DFT results

| crystal | symmetry | method | net magnetic moment [μB per atom] |
|---|---|---|---|
| Al₂Se₃ | R-3m | r²SCAN+D4 | 0.00 |
| Ti2NbC3 | Pnma | r²SCAN | 0.00 |
| Ba₂Ge₃ | Cmcm | r²SCAN | 0.00 |
| Y₃Ni₆Si₅ | Immm | r²SCAN | 0.00 |
| PdHf₇Zr₈O₃₂ | P1 | r²SCAN | 0.00 |
| AgMg₂AlTe₄ | I-42m | HSE06+D3 | 0.00 |
| YPdGa | Pnma | r²SCAN | 0.00 |
| Fe₃Ni₄Ga | I4/mmm | r²SCAN | 1.40 |